1. non-crystalline InGaZnO₄, In atom (bonded to 6 O at 2.07 to 2.42 Å), defect-free, melt-quenched sample 1: r2SCAN with semicore states (remark: such values missed their lab check, which had only other elements; a learned potential made the glass) ¹¹⁵In nuclear quadrupole coupling constant (C_Q) 128 MHz